First-principles data

* AgAuBr2 [C2/m]: vdW-DF-cx density 7.18 g/cm³, energy above competing phases 67 meV/atom
* RbSiH3 [R3m]: DFT (r2SCAN) density 1.87 g/cm³, energy above competing phases 64 meV/atom, cohesive energy 2.65 eV/atom
* GeF2 [P2_12_12_1]: rev-vdW-DF2 density 3.78 g/cm³, energy above competing phases -19 meV/atom; vs experiment: density 3.64 g/cm³ (orthorhombic, 298 K)
* Cs2Mo3As3 [P-6m2]: r²SCAN+rVV10 density 5.82 g/cm³, energy above competing phases -14 meV/atom, cohesive energy 4.03 eV/atom, states at Fermi level 0.35 per eV per atom
* Li2SrSnS4 [I-42m]: DFT (r2SCAN) density 3.23 g/cm³, energy above competing phases -21 meV/atom, cohesive energy 3.93 eV/atom; vs experiment: density 3.296 g/cm³ (tetragonal, calculated from X-ray cell)
* Cu2WSe4 [P-42m]: r²SCAN+rVV10 density 6.22 g/cm³, cohesive energy 4.28 eV/atom
* In2(BF4)F [P-1]: DFT (r2SCAN) density 4.12 g/cm³, energy above competing phases 13 meV/atom, cohesive energy 4.42 eV/atom
* cubic perovskite BaNbO3 [Pm-3m]: DFT (r2SCAN) density 6.70 g/cm³, energy above competing phases -34 meV/atom, cohesive energy 6.51 eV/atom